Simulation summary

OH-terminated α-cristobalite SiO2(101) with 4.9 single Si-OH groups per nm², band of the C-O stretch of O bonded to C and Hf (mixed with the rock of CH3 bonded to C; the lower in wavenumber of 2 such; 2 modes per cell) at the reacting site after the step O-H* + Hf(OiPr)4 → O-Hf(OiPr)3* + iPrOH, slab model with a cell area of 1.6 nm² | r2SCAN+rVV10 (remark: such values missed their lab check in r2SCAN+rVV10; the product may have lower forms) | harmonic wavenumber (intensity-weighted mean) 1003 cm-1